We ran DFT-r2SCAN on monoclinic Ba8PtSi2O14 (space group C2/m) (remark: without LO-TO splitting) and found that its highest zone-center phonon is 923 cm-1.

When rock-salt AgCl (space group Fm-3m) is calculated with DFT-r2SCAN, the highest mode slope is 8.5 cm-1/GPa, the highest mode Gruneisen parameter is 3.70, the least Gruneisen parameter of modes from 50 cm-1 is 3.7 and the bulk modulus is 50 GPa. Measurements on it find a bulk modulus of 44.03 GPa.

We ran r²SCAN+rVV10 and r²SCAN on rhombohedral Tl3SbS3 (space group R3m) (remark: signs depend on the cell's orientation) and found that its piezoelectric stress coefficient (e15) is 0.18 C/m², its piezoelectric stress coefficient (e22) is -0.04 C/m², its piezoelectric stress coefficient (e31) is 0.17 C/m² and its piezoelectric stress coefficient (e33) is 0.27 C/m².

We ran HSE06 with spin–orbit coupling on free holes in monoclinic PdSe2 (space group C2/c) and found that its Seebeck coefficient at 300 K (doping 1e+18 per cm³) is 641 μV/K, its Seebeck coefficient at 300 K (doping 1e+19 per cm³) is 443 μV/K, its Seebeck coefficient at 300 K (doping 1e+20 per cm³) is 251 μV/K and its Seebeck coefficient at 300 K (doping 1e+21 per cm³) is 93 μV/K.

We ran DFT-r2SCAN on orthorhombic YScS3 (space group Pnma) and found that its highest mode slope is 5.1 cm-1/GPa, its highest mode Gruneisen parameter is 1.11, its least Gruneisen parameter of modes from 50 cm-1 is 0.35 and its bulk modulus is 79 GPa.

We ran DFT-r2SCAN on hexagonal Sc2MgN (space group P63/mmc) and found that its formation energy is -1.07 eV/atom.

We ran r²SCAN+U on Ni2MnPtO8 (space group P2/m) (at 300 K) and found that its median speed (heat carriers along the best direction) is 2.7 km/s and its median lifetime (heat carriers along the best direction) is 12 ps.

When triclinic Cs2U3O8(TeO3)2 (space group P-1) is calculated with DFT-HSE06, the electronic permittivity is 3.16, the refractive index is 1.78, the birefringence is 0.223, the reflectance below the gap is 0.078 and the electronic polarisability is 41.5 Å³ per formula unit.

We ran r²SCAN+rVV10 and HSE06 on monoclinic CuN4H12I4 (space group C2/m) and found that its electronic permittivity is 4.43, its refractive index is 2.10, its birefringence is 0.985, its reflectance below the gap is 0.126, its electronic polarisability is 39.9 Å³ per formula unit and its highest polar longitudinal frequency is 3483 cm-1.

We ran HSE06 with spin–orbit coupling on electrons in Mg3MoO6 (space group R3) and found that its Seebeck coefficient at 300 K (doping 1e+18 per cm³) is -726 μV/K, its Seebeck coefficient at 300 K (doping 1e+19 per cm³) is -528 μV/K, its Seebeck coefficient at 300 K (doping 1e+20 per cm³) is -331 μV/K and its Seebeck coefficient at 300 K (doping 1e+21 per cm³) is -152 μV/K.

When orthorhombic ReO2Cl3 (space group Pnnm) is calculated with r²SCAN+rVV10, the mean on site force constant (Re) is 833 N/m, the mean on site force constant (O) is 345 N/m and the mean on site force constant (Cl) is 109 N/m.

When orthorhombic SrGa2Se2S2 (space group Cccm) is calculated with r²SCAN+rVV10, the rms displacement at 298 K (Sr, a) is 0.129 Å, the rms displacement at 298 K (Sr, b) is 0.101 Å, the rms displacement at 298 K (Sr, c) is 0.110 Å, the rms displacement at 298 K (Ga, a) is 0.083 Å, the rms displacement at 298 K (Ga, b) is 0.111 Å and the rms displacement at 298 K (Ga, c) is 0.110 Å.

When holes in Ba2Ca(BO3)2 (space group C2/m) is calculated with HSE06 with spin–orbit coupling, the Seebeck coefficient at 600 K (doping 1e+18 per cm³) is 783 μV/K, the Seebeck coefficient at 600 K (doping 1e+19 per cm³) is 585 μV/K, the Seebeck coefficient at 600 K (doping 1e+20 per cm³) is 388 μV/K and the Seebeck coefficient at 600 K (doping 1e+21 per cm³) is 197 μV/K.

We ran DFT-r2SCAN on PbSb2O6-type CaSb2O6 (space group P-31m) and found that its static dielectric constant is 8.9.

We ran DFT-r2SCAN on orthorhombic CaGa2O4 (space group Pna21) (at 600 kelvin) and found that its lattice thermal conductivity is 1.4 W/(m K), its isotopically pure lattice thermal conductivity is 1.4 W/(m K), its lattice thermal conductivity in 100 nm grains is 1.3 W/(m K), its lattice thermal diffusivity is 0.48 mm²/s, its isochoric heat capacity is 2.94 MJ/(m³ K) and its heat capacity weighted anharmonic linewidth percent of frequency is 5.5.

When monoclinic Ca6Te5 (space group C2/m) is calculated with r²SCAN and r²SCAN+rVV10, the electronic permittivity is 8.30, the ionic permittivity is 5.81, the refractive index is 2.88, the birefringence is 0.038, the reflectance below the gap is 0.235 and the electronic polarisability is 62.8 Å³ per formula unit.